CoCl3, neutral chlorine vacancy defect (v_{Cl}) in a sheet, 32-atom cell by r²SCAN → cell spin magnetic moment 17 μ_B, maximum site-projected spin moment 2.853 μ_B
orthorhombic MgVO3 (Cmcm), sodium-for-magnesium substitution (Na_{Mg}), 1 in 6 by HSE → cell spin magnetic moment 5 μ_B, maximum site-projected spin moment 0.798 μ_B
SrWO4 (C2/c), Ta substituting for Sr, 1 in 4 by vdW-DF-cx → cell spin magnetic moment 0.997 μ_B, maximum site-projected spin moment 0.257 μ_B
wurtzite-stannite Cu2HgSiSe4, iron-for-copper substitution (Fe_{Cu}), 1 in 8 by vdW-DF2 → cell spin magnetic moment 3.074 μ_B, maximum site-projected spin moment 2.666 μ_B
orthorhombic ordered AlAs0.8Sb0.2 (Imm2), neutral arsenic vacancy defect (v_{As}) (site 1 of 2), 30-atom cell by DD-r2SCANH (remark: doubtful) → cell spin magnetic moment 0.500 μ_B, maximum site-projected spin moment 0.048 μ_B
Mg2TiO4 (Pbam), neutral Mg-on-Ti antisite, 28-atom cell by r2SCAN+D3(BJ) → cell spin magnetic moment 1.924 μ_B, maximum site-projected spin moment 0.256 μ_B
tetragonal GdBi2O4Cl (P4/mmm), tellurium-for-chlorine substitution (Te_{Cl}), 1 in 4 by r²SCAN → cell spin magnetic moment 28.99 μ_B, maximum site-projected spin moment 6.881 μ_B
monoclinic Sn3Pt2S10 (C2/m), arsenic-for-sulfur substitution (As_{S}) (site 1 of 5), 1 in 30 by DFT-LDA (remark: doubtful) → cell spin magnetic moment 0.372 μ_B, maximum site-projected spin moment 0.067 μ_B